the aqueous cleavage of the Si-O bond of Si(OH)3-OSiH3 (a cluster model of SiO2) by HF with HCl, 3 further explicit waters, etchant at 1 mol/L, its parts already together, associative path by DLPNO-CCSD(T)/CBS//B3LYP-D4 plus ωB97M-V/SMD solvation (remark: this method missed its lab check; the change with temperature is unreliable) => per-bond log10 TST rate (rate in s⁻¹) for 1 M preassociated etchant at T = 80 °C 2.0
Ru(DMPD)(EtCp)/HCOOH thermal ALD process for Ru on Ru(0001), doses: 10 Pa for 2 s then 100 Pa for 10 s, with 5 s purges, dmpd: 2,4-dimethylpentadienyl by a mean-field microkinetic model on optB88-vdW//rev-vdW-DF2 (worse than guessing on published processes) (remark: this model missed its lab check; the model has no sink for the precursor's carbon, so any that stays limits growth; no growth of Ru, with solid C favoured; that may be false, as this functional puts deposition too far uphill) => net growth per cycle (GPC) of Ru at 100 °C 0.00 atoms/nm², net growth per cycle (GPC) of Ru at 200 °C 0.00 atoms/nm², net growth per cycle (GPC) of Ru at 300 °C 0.00 atoms/nm²
CH2NH on Co/Si-terminated CoSi(100) by rev-vdW-DF2 (remark: this method missed its lab check) => adsorption energy E_ads (negative = bound) -1.98 eV, formation energy taking CH4(g), NH3(g) and H2(g) as reference states 0.42 eV
SiGe (F-43m) with Ga on 1.56% of the Ge sites (3.7×10²⁰ cm⁻³), ordered alloy, periodic array of neutral dopants, at the undoped r2SCAN lattice, no spin-orbit coupling by DFT-r2SCAN (remark: the same calculation in HSE06 missed its lab check) => optical effective mass of the undoped host at the same hole concentration in the rigid-band approximation 0.298 mₑ, unscreened plasma energy Ep for an equal density of holes in the frozen band structure of the undoped crystal 1.30 eV
gas-phase dissociation cyclohexanone → C6H9O (SMILES O=C1[CH]CCCC1) + H by ωB97M-V//ωB97X-D3(BJ) (remark: not checked against measurements) => bond dissociation energy at 0 K 3.83 eV
H elimination from adsorbed cyclo[CCCHCHCH] to adsorbed cyclo[CCCCHCH] plus adsorbed H on the Al-terminated RuAl(100) surface by rev-vdW-DF2 (remark: not checked against measurements) => ΔrE for separately adsorbed species 1.35 eV
monoclinic HfO2, interstitial Co diffusion, path: the lowest for long-range travel along one line, charge +2 by DFT-PBEsol (remark: a change of spin could lower the barrier; not checked against measurements) => E_mig 3.13 eV
NiSi (space group Pnma), Zn_Si by optB86b-vdW on r2SCAN geometries (remark: not checked against measurements) => defect formation energy of dissolved Zn, chemical potentials fixed by bulk Zn and bulk Si 0.47 eV
H-covered AlN(0001)-2×2 with N adatoms, reaction H* + H* → H2(g) (recombinative desorption) at an adatom and the nearest rest atom (N-H and Al-H), cell area 1.00 nm² by RPBE//r2SCAN+rVV10 (remark: not checked against measurements) => energy of reaction including desorption of the gaseous product 2.58 eV, reaction energy (to the adsorbed products, before desorption) 2.60 eV, energy required to desorb the gaseous product -0.02 eV
amorphous form of InGaZnO4, Ga atom (bonded to 4 O; 3.18 Å from the defect) at interstitial H (charge -1; as H on metal; nearest metals Ga at 1.7 Å, Zn at 1.8 Å, Ga at 2.9 Å, Zn at 2.9 Å and Ga at 3.2 Å) by HSE06 on r2SCAN geometries (remark: such values missed their lab check; a learned potential made the glass; usually not the lowest form at this charge) => ⁷¹Ga quadrupole coupling constant (C_Q) -10.4 MHz
an O vacancy in a stack of amorphous Al2O3 between TiN(001) electrodes, 3.5 Å from the electrode's outer plane at interface 2, in the amorphous Al2O3, at a site bonded to 3 Al, 8.6×10¹³ per cm² by DFT-r2SCAN (remark: one site in one model; another form of the defect shifts it differently; only its sign was checked against measurements) => shift in electron barrier height (positive if the EWF increases) -0.05 eV
corundum (Al2O3), H_i–Ge_Al pair, charge +1, spin 1/2, about C1 symmetry, nucleus: O with 3 Al at 1.85 to 1.96 Å and 1 Ge at 2.14 Å, 2.14 Å from the atom with the most spin by DFT-HSE06 (remark: this charge is never the stable one) => isotropic ¹⁷O HFCC -69.2 MHz, uniaxial hyperfine constant b of the oxygen-17 nucleus (A∥ = a + 2b) -14.0 MHz, ¹⁷O nuclear quadrupole coupling e²Qq/h 2.34 MHz, quadrupolar asymmetry parameter ηQ 0.51, local spin population from Voronoi analysis 0.085 electrons, spin-up minus spin-down s occupation in the atom's PAW sphere 0.008 electrons